First-principles data

HSE06//r2SCAN+rVV10 predicts that Ge(110) with one H on each top Ge atom (1.36 nm^2 surface supercell) has a valence band maximum of the slab's upper half relative to vacuum of -4.59 eV and a LUMO level of the upper half of the slab relative to vacuum of -3.19 eV.